According to r²SCAN, FeTaF6 (space group Fm-3m) (+1% uniaxial strain along [001]) (remark: doubtful: the run may have ended in a false, metastable or unconverged electronic or spin state; without LO-TO splitting) has a top optical phonon of 580 cm⁻¹.
According to r²SCAN, Mo3Co3Al2 (space group R32) (remark: without LO-TO splitting) has a top optical phonon of 337 cm⁻¹.